Computed values

| formula | space group | theory | volume [Å³ per atom] |
|---|---|---|---|
| Ge8 Mg2 Ni9 | #191 | r2SCAN | 13.3 |